Simulation summary

Formula	Symmetry	Case	Method	Result
Y3AlSi5	P-62m	spin-orbit: if heavy	r²SCAN	logarithmic average phonon frequency ω_log in r2SCAN, including any spin-orbit correction 17.2 meV; London magnetic penetration depth of the defect-free crystal (r2SCAN plus any SOC correction) 54 nm; coherence length ξ of the defect-free superconductor from r2SCAN, with any correction for spin-orbit interaction 111 nm; relative width of the superconducting gap distribution on the Fermi surface in r2SCAN, with any spin-orbit coupling correction 31 %; λep⟨(ħω)²⟩ in r²SCAN, including any correction for spin–orbit coupling 423 meV²
Be2PN3	Cmc2_1	temperature: 300	r²SCAN	phonon thermal conductivity κph in the direction where it is highest, from the Boltzmann equation with r2SCAN at 300 K 134.44 W/(m K); κL (avg., isotopically pure, 300 K, r2SCAN-BTE) 113.35 W/(m K); τ_4ph⁻¹/τ_tot⁻¹ for heat-carrying modes (r2SCAN-BTE, T = 300 K) 2.8 %; Λ at κ_cum/κL = 0.5 (r2SCAN phonon BTE, 300 K) 132.7 nm; lattice contribution to the thermal conductivity along a at 300 K (Boltzmann transport, r2SCAN functional) 94.06 W/(m K); κ_lat,b (300 K, BTE, r2SCAN) 110.94 W/(m K)
Hg2GeTe4	Pc	-	r2SCAN+rVV10	heat of formation -0.1 eV atom⁻¹
HfTe	P-6m2	-	r2SCAN+rVV10	−ε′/ε″ (350 nm) 0.00; reflectance at 350 nm 37 %; polarization contrast in reflectance at 350 nm 5 points
HfTi3N5	Cmcm	-	GGA-PBEsol	heat of formation -1.7 eV atom⁻¹
TlBi3	R-3m	-	r2SCAN+rVV10	average volume per atom 33 Å³/atom
Cs2AgIn3Te6	C2/c	-	r2SCANh	heat of formation -0.8 eV atom⁻¹
Ca3Zr4TaN8	R-3m	-	r²SCAN	mass density 6.45 g/cm3; decomposition energy ΔEd (compound minus competing phases) 54 meV/atom; atomisation energy per atom 6.39 eV atom⁻¹; N(EF) 0.18 per eV per atom